Crystal	Symmetry	Theory	Result
La2Mg4CoPd	Amm2	r²SCAN	average QTAIM atomic volume of La 27.4 Å3; average QTAIM atomic volume of Mg 13.1 Å3; average QTAIM atomic volume of Co 40.0 Å3; average QTAIM atomic volume of Pd 41.3 Å3
Cs3PdAu2Br9	P-3m1	r2SCAN+rVV10	average QTAIM atomic volume of Cs 35.9 Å3; average QTAIM atomic volume of Pd 16.2 Å3; average QTAIM atomic volume of Au 19.9 Å3; average QTAIM atomic volume of Br 32.0 Å3
Se2SnSr	#14	r2SCAN+rVV10	average QTAIM atomic volume of Sr 19.7 Å3; average QTAIM atomic volume of Sn 26.7 Å3; average QTAIM atomic volume of Se 35.5 Å3
AgInCr2O8·2H2O	P-1	r²SCAN	average QTAIM atomic volume of Ag 18.8 Å3; average QTAIM atomic volume of In 11.3 Å3; average QTAIM atomic volume of Cr 7.1 Å3; average QTAIM atomic volume of O 15.2 Å3; average QTAIM atomic volume of H 1.6 Å3
Ca2Ag3Al2	C2/m	r²SCAN	average QTAIM atomic volume of Ca 15.3 Å3; average QTAIM atomic volume of Ag 28.2 Å3; average QTAIM atomic volume of Al 19.5 Å3
TlBaVF6	P3m1	r2SCAN+U	average QTAIM atomic volume of Tl 24.1 Å3; average QTAIM atomic volume of Ba 23.1 Å3; average QTAIM atomic volume of V 7.7 Å3; average QTAIM atomic volume of F 13.3 Å3
Ca6CuZn5	#65	r²SCAN	average QTAIM atomic volume of Ca 15.3 Å3; average QTAIM atomic volume of Cu 31.9 Å3; average QTAIM atomic volume of Zn 32.8 Å3
HfSb2Zr2	#127	r²SCAN	average QTAIM atomic volume of Hf 21.1 Å3; average QTAIM atomic volume of Zr 16.9 Å3; average QTAIM atomic volume of Sb 28.8 Å3
C7H5N3O2	P-1	r2SCAN+rVV10	average QTAIM atomic volume of C 9.4 Å3; average QTAIM atomic volume of H 5.3 Å3; average QTAIM atomic volume of O 16.3 Å3; average QTAIM atomic volume of N 14.2 Å3
I4LiMnRb	#82	r2SCAN+U+rVV10	average QTAIM atomic volume of Rb 29.5 Å3; average QTAIM atomic volume of Li 4.0 Å3; average QTAIM atomic volume of Mn 18.1 Å3; average QTAIM atomic volume of I 55.6 Å3
GeNb2Te4	#14	r2SCAN+rVV10	average QTAIM atomic volume of Ge 17.9 Å3; average QTAIM atomic volume of Nb 14.8 Å3; average QTAIM atomic volume of Te 34.3 Å3
C3Fe2O9	#146	r2SCAN+U	average QTAIM atomic volume of Fe 7.9 Å3; average QTAIM atomic volume of C 3.1 Å3; average QTAIM atomic volume of O 14.1 Å3
Ca2CuGe4Zn3	#115	r²SCAN	average QTAIM atomic volume of Ca 14.3 Å3; average QTAIM atomic volume of Cu 15.9 Å3; average QTAIM atomic volume of Zn 16.5 Å3; average QTAIM atomic volume of Ge 23.1 Å3
Ca3Ga7Pd4	#12	r²SCAN	average QTAIM atomic volume of Ca 13.4 Å3; average QTAIM atomic volume of Pd 23.1 Å3; average QTAIM atomic volume of Ga 18.1 Å3
CrO5Sn2	#2	r2SCAN+U	average QTAIM atomic volume of Cr 10.1 Å3; average QTAIM atomic volume of Sn 10.7 Å3; average QTAIM atomic volume of O 13.4 Å3
Au6Mg3Mn	#11	r²SCAN	average QTAIM atomic volume of Mg 5.7 Å3; average QTAIM atomic volume of Mn 11.7 Å3; average QTAIM atomic volume of Au 24.0 Å3